Formula	Symmetry	System	Functional	Remark	Result	expt.
Ba-Y-Ag compound BaYAg₂	P4/mmm	-	DFT (r2SCAN)	-	formation energy per atom -0.3 eV per atom	-
Ag3AsS4	Pmn21	Ga substituting for As, 1 in 4	hybrid DFT (HSE06)	-	calculated energy of the lowest unoccupied state relative to the highest occupied state 0.000 eV	-
W3MoSeTe7	P3m1	neutral W vacancy (site 2 of 3), 36-atom cell	rVV10	doubtful	total spin moment ms of the cell 0.304 μB; max. atomic spin moment ms 0.098 μB	-
InCu3O2	Cmce	-	DFT (PBEsol)	-	volume per atom 16 A^3/atom	-
Y-Mg-Zn-Ga compound Y₆Mg₃ZnGa₂	Cm	-	hybrid DFT (HSE06)	-	D(E) averaged from about 0.4 eV below to about 0.4 eV above EF 0.594 states/eV per atom; energy of mixing ΔE_mix (reference states: Y₃Zn₂Ga and Y₃Mg₂Ga, both in space group P3̄m1) -4.321 meV atom⁻¹	-
magnesium vanadium oxide Mg₂VO₄	Fd3̄m	-	DFT (PBEsol)	-	lattice constant a 8.327 Å	a = 8.386 Å (spinel)
lithium barium niobium nitride Li₃Ba₂NbN₄	C2/c	(001) slab, 19.1-Å-thick slab	optB88-vdW	-	calculated direct band gap 1.587 eV	-
perovskite CrEuO₃	-	(100) slab, 8.1-Å-thick slab	DFT (PBEsol)	not the ground state	calculated electronic band gap 0.0 eV	-
cesium manganese vanadium chloride CsMnVCl₆	P312	-	DFT (r2SCAN)	-	magnetization M 0.8 μB/atom	-
V-Mo compound VMo₂	I4/mmm	(001) slab, 9.2-Å-thick slab	hybrid DFT (HSE06)	doubtful: it includes the strain energy of another functional's geometry	γ_surf 4.1 J/m^2	-
Zr-Ag compound ZrAg₄	Immm	(001) slab, 21.8-Å-thick slab	hybrid DFT (HSE06)	-	electron work function 3.4 eV	-
ordered LaTe₀.₇₅S₀.₂₅	R3̄m	neutral tellurium monovacancy (site 2 of 2), calculated in a cell of 32 atoms	BEEF-vdW	-	D(E) averaged from about 0.4 eV below to about 0.4 eV above EF 0.849 states/eV per atom	-